DFT results

[LDA] RbAgTl₂BrCl₃ (space group Pm, monoclinic) (remark: doubtful: it includes the strain energy of another functional's geometry): E_f = -1.11 eV/atom
[WC] Ba₃B₂Sn₃O₁₂ (space group P6̄2m, hexagonal) (remark: doubtful: it includes the strain energy of another functional's geometry): E_f = -2.34 eV/atom
[HSE06] cesium tin lead antimonide (Cs₄SnPb₃Sb₄) (space group P3m1, trigonal): E_f = -0.37 eV/atom
[r²SCAN] Zn₃SSe₂ (space group I4̄m2, tetragonal): E_f = -0.89 eV/atom
[HSE06] TaTiC2 (space group P-6m2) (remark: doubtful: it includes the strain energy of another functional's geometry): E_f = -0.14 eV/atom
[r2SCAN+rVV10+SOC] Sn₆STe₅ (space group P3̄m1, trigonal): E_f = -0.29 eV/atom
[MACE-MPA-0 (machine-learned potential)] Cr8N (space group Fm-3m): E_f = 0.09 eV/atom
[PBEsol] hafnium vanadium carbide (Hf₂VC₂) (space group R3̄m, rhombohedral): E_f = -0.62 eV/atom
[r²SCAN] YCuAl (space group C2/m): E_f = -0.45 eV/atom
[PBEsol] Rb2SbF5 (space group Cmcm): E_f = -2.63 eV/atom
[LDA] sodium lutetium sulfide (space group R3̄m, rhombohedral) (remark: doubtful: it includes the strain energy of another functional's geometry): E_f = -1.95 eV/atom
[LDA] sodium indium silicide (NaInSi) (space group P4/nmm, tetragonal): E_f = 0.04 eV/atom